DFT results

| Formula | Symmetry | Case | Method | Remark | Result |
|---|---|---|---|---|---|
| calcite-type scandium orthoborate | - | germanium dopant on a boron site (GeB), site fraction 1/8 | PBE | - | cell spin magnetic moment 1 Bohr magnetons |
| beta-gallia | #12 | tin dopant on a gallium site (SnGa) (4-fold site), Sn doping level: 12.5% | TPSS | doubtful | cell spin magnetic moment 0.371 Bohr magnetons; highest spin moment of any atom 0.092 Bohr magnetons |
| cubic hafnium(IV) silicate | #216 | gallium dopant on a silicon site (GaSi), site fraction 1/4 | PBE | - | cell spin magnetic moment 1 Bohr magnetons; highest spin moment of any atom 0.101 Bohr magnetons |
| rhombohedral Ba2HF3 | #160 | selenium dopant on a fluorine site (SeF) (site 3 of 3), site fraction 1/12 | PBEsol+D3(BJ) | - | cell spin magnetic moment 1 Bohr magnetons; highest spin moment of any atom 0.191 Bohr magnetons |
| wurtzite lithium fluoride | #186 | oxygen dopant on a fluorine site (OF), site fraction 1/18 | PBEsol | - | cell spin magnetic moment 1 Bohr magnetons; highest spin moment of any atom 0.735 Bohr magnetons |
| monoclinic Sr4AlTaO8 | #12 | nitrogen dopant on an oxygen site (NO) (next to 1 Ta), N doping level: 12.5% | PBEsol | - | cell spin magnetic moment 1 Bohr magnetons; highest spin moment of any atom 0.560 Bohr magnetons |
| tetragonal tungstic oxide | #113 | fluorine dopant on an oxygen site (FO) (next to 1 W), site fraction 1/24 | PBEsol | doubtful | cell spin magnetic moment 0.330 Bohr magnetons; highest spin moment of any atom 0.016 Bohr magnetons |
| Mo4STe7 | P3m1 | neutral Te interstitial, 36-atom cell | optB88-vdW | - | cell spin magnetic moment 0.012 Bohr magnetons; highest spin moment of any atom 0.005 Bohr magnetons |
| rhombohedral calcium carbodiimide | #166 | boron dopant on a carbon site (BC), site fraction 1/8 | PBE | - | cell spin magnetic moment 0.933 Bohr magnetons; highest spin moment of any atom 0.211 Bohr magnetons |
| triclinic MgCdZnO3 | #1 | nitrogen dopant on an oxygen site (NO) (next to 1 Cd and 3 Mg), site fraction 1/12 | PBEsol | - | cell spin magnetic moment 0.999 Bohr magnetons |
| rhombohedral InVC2 | #160 | phosphorus dopant on a carbon site (P_C) (next to 1 In and 3 V), P doping level: 25% | BLYP | doubtful: the moment doesn't fit the electron count, so bands are partly filled on this k-mesh | cell spin magnetic moment 0.806 Bohr magnetons; highest spin moment of any atom 0.502 Bohr magnetons |
| BaSrTi2O6 | P4mm | N substituting for O (site 4 of 4), 4.17% N | WC | - | cell spin magnetic moment 1 Bohr magnetons; highest spin moment of any atom 0.419 Bohr magnetons |